Simulation summary

With PBE0-D3(BJ), we obtain for the gas-phase reaction TiBr4 → TiBr3 + Br an interatomic distance from titanium to the bromine atom of the leaving ligand in the reactant of 2.311 Å, an overall Wiberg-Mayer bond order between the leaving ligand and the rest of the complex of 1.12, a relaxed bond force constant k_relaxed for the bond that dissociates of 223 N/m, a net charge on the dissociating ligand in the undissociated reactant from Bader analysis of -0.48 e and a De (frozen fragment geometries) of 349 kJ/mol.